DFT results

## 2H-molybdenum(IV) sulfide, Ta(Mo) center, 2H polytype, at the measured lattice, charge -1, atom: Mo with 6 S at 2.40 to 2.41 Å, 3.2 Å from the defect
PBEsol ΔSCF on r2SCAN geometries results
remark: such values missed their lab check, which had only other elements
ΔBE(Mo 3d) vs. defect-free bulk: -0.48 eV